* the gas-phase reaction TaF5 + H2S → TaF4(SH) + HF: ωB97M(2)//PBE0-D3(BJ) (remark: not checked against measurements; the saddle lies below the separated products; the barrier from the reactants' complex may be much higher) one-step activation enthalpy at 298 K relative to the separated reactants 34.9 kJ mol⁻¹
* the gas-phase reaction HF + Si(NH2)3 → H + SiF(NH2)3, second reactant: a molecular model of a K centre, which is a threefold Si with an unpaired electron; surface modeled: silicon nitride: PW6B95-D3(BJ)//ωB97X-D3(BJ) (remark: not checked against measurements) enthalpic barrier at 298 K from infinitely separated reactants along the doublet reaction path 30.3 kJ mol⁻¹
* gas-phase reaction B(OtBu)3 → B(OH)(OtBu)2 + Me2C=CH2: ωB97M-V//PBE0-D3(BJ) (remark: not checked against measurements) H_TS − H_reactants at 298 K, single step 240.1 kJ mol⁻¹, Gibbs activation energy of the one-step reaction at 298 K and 1 bar 231 kJ mol⁻¹, Gibbs activation energy of the one-step reaction at 500 K and 1 bar 225 kJ mol⁻¹, Gibbs activation energy of the one-step reaction at 700 K and 1 bar 220 kJ mol⁻¹
* gas-phase silylation Ni(CH2CHCH2)Cp + Si2H6 → Ni(SiH3)Cp + SiH3CH2CHCH2: PW6B95-D3(BJ)//ωB97X-D3(BJ) (remark: not checked against measurements) activation enthalpy at 298 K relative to the separated reactants on the triplet surface 82.0 kJ mol⁻¹
* gas-phase reaction InH2(OMe) → InH + MeOH: ωB97M-V//PBE0-D3(BJ) in PySCF (remark: not checked against measurements) H_TS − H_reactants at 298 K, single step 185.3 kJ mol⁻¹
* gas-phase reaction ZnEt2 + HF → ZnEtF + C2H6: PBE0-D3(BJ) (remark: not checked against measurements; the barrier from the reactants' complex may be much higher) one-step activation enthalpy at 298 K relative to the separated reactants 23.4 kJ mol⁻¹, activation entropy ΔS‡ at 298 K and 1 bar, elementary step, referenced to the isolated reactants -136 J/(mol K)
* gas-phase activation of HCl by Ir(acac)(CO)2 to give the oxidative-addition product IrH(acac)Cl(CO)2, acac: acetylacetonate: PBE0-D3(BJ)//ωB97X-D3(BJ) (remark: the same calculation in ωB97M-V missed its lab check on activation energies) activation enthalpy at 298 K relative to the separated reactants on the singlet surface 69.3 kJ mol⁻¹
* gas-phase reaction Zn(OEt)2 + HF → ZnF(OEt) + EtOH: CCSD(T)//PBE0-D3(BJ) (remark: not checked against measurements; the saddle lies below the separated products; the reactants first form a complex; the barrier from the reactants' complex may be much higher) one-step activation enthalpy at 298 K relative to the separated reactants -49.8 kJ mol⁻¹
* TaI5 + SiH2Cl2 → TaHI4 + SiHCl2I (gas-phase ligand exchange): PW6B95-D3(BJ)//ωB97X-D3(BJ) (remark: not checked against measurements) activation enthalpy at 298 K relative to the separated reactants on the singlet surface 48.5 kJ mol⁻¹
* gas-phase reaction PH2(NEtMe) → PH2(NHMe) + C2H4: PBE0-D3(BJ) (remark: not checked against measurements) H_TS − H_reactants at 298 K, single step 279.8 kJ mol⁻¹, S_TS − S_reactants at 298 K and 1 bar, single step -3 J/(mol K)
* RuF5 + Si2H6 → RuHF4 + SiH3SiH2F (gas-phase ligand exchange): PBE0-D3(BJ)//ωB97X-D3(BJ) (remark: not checked against measurements) enthalpy change from separated reactants to the quartet-path TS at 298 K -57.1 kJ mol⁻¹
* addition reaction Nb((CH3)3CN)(N(CH3)2)3(g) + H2O(g) → Nb((CH3)3CNH)(N(CH3)2)3(OH)(g): PW6B95-D3(BJ)//ωB97X-D3(BJ) (remark: not checked against measurements) activation enthalpy at 298 K relative to the separated reactants on the singlet surface 32.5 kJ mol⁻¹
* gas-phase reaction Si(OCH3)3(CH2CH2CH3) + SiH(OSiH3)3 → Si(OCH3)2(CH2CH2CH3)(Si(OSiH3)3) + CH3OH, second reactant: a molecular model of a hydride; surface modeled: silica: PBE0-D3(BJ)//ωB97X-D3(BJ) (remark: not checked against measurements) activation enthalpy at 298 K relative to the separated reactants on the singlet surface 224.7 kJ mol⁻¹
* the gas-phase reaction HfCp2Me2 + NH3 → HfCp2Me(NH2) + CH4: ωB97M(2)//PBE0-D3(BJ) (remark: not checked against measurements; the barrier from the reactants' complex may be much higher) one-step activation enthalpy at 298 K relative to the separated reactants 79.5 kJ mol⁻¹
* gas-phase reaction SiH3Me + H2O → SiH2Me(OH) + H2: CCSD(T)//PBE0-D3(BJ) (remark: not checked against measurements; the barrier from the reactants' complex may be much higher) one-step activation enthalpy at 298 K relative to the separated reactants 159.1 kJ mol⁻¹
* gas-phase reaction Al(C2H5)2(dmap) → Al(CH3N(CH2)CH2CH(CH3)O)(C2H5) + C2H6, dmap: 1-dimethylamino-2-propoxide: CCSD(T)//PBE0-D3(BJ) (remark: the same calculation in ωB97M-V missed its lab check on main-group barriers) transition-state enthalpy relative to reactants at 298 K, one step 232.2 kJ mol⁻¹